Task: estimate the r²SCAN+rVV10 result for BiAsO3 (space group P21/c).
Answer: ΔH$_f$ -1.40 eV/atom